Computed values

Compound & Symmetry & System & Method & Result \\
\hline
ThNF & No. 166 & temperature: 300 & r²SCAN & lattice contribution to the thermal conductivity at room temperature, maximized over direction (Boltzmann equation, r2SCAN functional) 10.33 W m⁻¹ K⁻¹; worst-direction phonon thermal conductivity kph at room temperature (Boltzmann transport, r2SCAN) 4.69 W m⁻¹ K⁻¹; highest-to-lowest directional ratio of lattice thermal conductivity κl at room temperature obtained by solving the BTE with r2SCAN force constants 2.20; isotopically pure average lattice thermal conductivity at room temperature (r2SCAN, BTE) 8.45 W m⁻¹ K⁻¹; mean phonon Γ/ω at room temperature (r2SCAN BTE) 1.6 %; Wigner coherence term as a fraction of the total lattice thermal conductivity at room temperature (r2SCAN, Boltzmann transport) 2 % \\
Sb2As2O3Cl6 & No. 81 & - & r²SCAN+rVV10 & total magnetic moment per atom 0.0 μB per atom \\
NaBa2Nb3O10 & No. 119 & - & r²SCAN, of the electrons alone, at long wavelengths & refractive index 2.071; optical anisotropy Δn 0.241 \\
SrGaGeH & No. 156 & - & HSE & calculated minimum direct band gap 1.32 eV \\
CsBa(CO3)F & No. 187 & - & r²SCAN & density ρ 4.18 g/cm3; decomposition energy (negative if stable) 6 meV per atom; cohesive energy 5.40 eV/atom \\
TlHgBr3 & Pnma & - & r²SCAN+rVV10 & static dielectric constant κ 21 \\
NaC4N3 & P6322 & - & r²SCAN & density ρ 1.56 g/cm3; decomposition energy (negative if stable) 353 meV per atom; cohesive energy 5.57 eV/atom \\
K2TiMoO6 & No. 160 & - & an optimally tuned hybrid (PBE-based, with a spin-orbit correction) & calculated difference between the minimum direct gap and the fundamental gap with the optimally tuned hybrid functional 0.02 eV \\